Simulation summary

According to r2SCAN meta-GGA, cubic platinum dialuminide (space group Fm-3m) (C1 (fluorite) structure, pulled along [100] with a hydrostatic tensile preload held at 2 GPa, other stresses relaxed, stress and strain net of the preload) (remark: past the first instability in r2SCAN) has a length of the most stretched Al–Al bond at 10% tensile strain of 3.260 Å, a length of the most stretched Al–Al bond at 12.5% tensile strain of 3.334 Å, a length of the most stretched Al–Al bond at 15% tensile strain of 3.408 Å, a length of the most stretched Al–Al bond at 17.5% tensile strain of 3.482 Å, a length of the most stretched Al–Al bond at 20% tensile strain of 3.557 Å and a length of the most stretched Al–Al bond at 22.5% tensile strain of 3.631 Å.
At the r2SCAN meta-GGA level, Al3Sc (space group Pm-3m) (L12 structure, under a constant hydrostatic tension of 2 GPa, in tension along [100], other stresses relaxed, stress and strain counted from the hydrostatic state) shows a length of the most stretched Al–Al bond at 0% tensile strain of 2.908 Å, a length of the most stretched Al–Al bond at 1% tensile strain of 2.921 Å, a length of the most stretched Al–Al bond at 2.5% tensile strain of 2.940 Å, a length of the most stretched Al–Al bond at 5% tensile strain of 2.973 Å, a length of the most stretched Al–Al bond at 7.5% tensile strain of 3.007 Å and a length of the most stretched Al–Al bond at 10% tensile strain of 3.040 Å.